Calculated properties

Task: estimate the r²SCAN result for TiB2 on GaN(000-1).
Answer: specific interface energy γ<sub>i</sub> 1.96 J/m2

Task: estimate the HSE06 + SOC result for the Al<sub>x</sub>Ga<sub>1−x</sub>P (x = 0.75)/Al<sub>x</sub>Ga<sub>1−x</sub>P (x = 0.125) heterojunction, strained to GaP (001).
Answer: conduction band offset of Al<sub>0.125</sub>Ga<sub>0.875</sub>P with respect to Al<sub>0.75</sub>Ga<sub>0.25</sub>P 0.392 eV, valence band offset of Al<sub>0.75</sub>Ga<sub>0.25</sub>P with respect to Al<sub>0.125</sub>Ga<sub>0.875</sub>P -0.367 eV, calculated E<sub>g</sub>(Al<sub>0.75</sub>Ga<sub>0.25</sub>P) 2.206 eV and calculated E<sub>g</sub>(Al<sub>0.125</sub>Ga<sub>0.875</sub>P) 2.230 eV